DFT results

Formula & Symmetry & System & Functional & Remark & Result \\
\hline
ScGaO$_3$ & P6$_3$/mmc & - & WC & - & electron band mass 0.27 m0 \\
CoNi$_3$PtGe & P3m1 & - & MACE-MPA-0 (machine-learned potential) & - & lowest zone-center optical phonon frequency (negative if imaginary) 32.03 1/cm \\
Ni$_2$CoPb & F-43m & - & DFT (r2SCAN) & doubtful & enthalpy of formation 0.3 eV atom⁻¹ \\
Hf2Ir2Co2InGa & P-4m2 & -1% biaxial strain in the (001) plane & DFT (r2SCAN) & - & volume per atom 15 Å3/atom \\
MnRhNiAl & Pmmm & - & SevenNet-0 (machine-learned potential) & doubtful: it relaxed to a cell whose proportions differ from the given one's by over 8%; without LO-TO splitting & maximum zone-center phonon frequency (no LO-TO splitting) 261 1/cm \\
In$_4$HgS$_3$ & P2/c & - & SG4 & - & average DOS within approximately ±0.4 eV of the Fermi level 0.294 states/eV per atom \\
AuAlS$_2$ & P4$_2$/m & - & DFT (r2SCAN) & - & electron band mass 0.57 m0 \\
Hf$_5$Bi$_4$ & I4/m & +0.8% equibiaxial strain in (001) & MACE-MPA-0 (machine-learned potential) & - & E$_{strain}$ 0.947 meV atom⁻¹; average in-plane stress (σ$_{xx}$ + σ$_{yy}$)/2 (tensile > 0) 0.727 GPa \\